First-principles data

1. monoclinic IrAuS₄ (P2/m): r2SCAN m_h* (∥ b) 0.57 m0, hole mass 5° off [101̄] 0.65 m0, hole mass 20° off [101] 1.8 m0
2. orthorhombic CuAg₂RbSe₂ (Pnnm): r2SCAN+rVV10 effective hole mass along the crystallographic c axis 0.29 m0, hole effective mass along the a axis 2.5 m0, m_h* (∥ b) 2.6 m0
3. RbFe3(SeO4)2(OH)6 (R-3m): r2SCAN+U basal-plane hole effective mass 0.99 m0, effective hole mass along the crystallographic c axis 30 m0
4. triclinic C₂₆H₁₈N₈O₆ (P1̄): r2SCAN+rVV10 effective hole mass along a direction 5° from the a axis 14 m0
5. tetragonal Hf₂Gd₂O₅S₂ (I4/mmm): r2SCAN basal-plane hole effective mass 0.54 m0
6. CsTlPb2Br6 (R3): r2SCAN+rVV10 basal-plane hole effective mass 0.35 m0, effective hole mass along the crystallographic c axis 0.44 m0
7. monoclinic Tl₂(C₂H₂O₄)(C₂O₄) (P2₁/c): r2SCAN+rVV10 hole effective mass at 6° from the c* axis 2.4 m0, m_h* (∥ b) 7.8 m0, effective hole mass along a direction 6° from the a axis 9.2 m0
8. monoclinic C₁₂H₈FeN₂ (P2₁/m): r2SCAN+rVV10 hole effective mass at 7° from the c* axis 15 m0
9. α-Gd₂S₃: r2SCAN effective hole mass along the crystallographic c axis 1.0 m0, m_h* (∥ b) 1.1 m0, hole effective mass along the a axis 1.2 m0
10. monoclinic NpY₂K₂S₆ (C2/m): r2SCAN+rVV10 hole effective mass along the a axis 3.8 m0, m_h* (∥ b) 33 m0
11. monoclinic Cr₂YNa₃S₆ (C2/m): r2SCAN hole effective mass along the a axis 5.7 m0, m_h* (∥ b) 6.0 m0
12. monoclinic C₁₄H₁₀BrN₃ (Cc): r2SCAN+rVV10 hole effective mass along the a axis 1.7 m0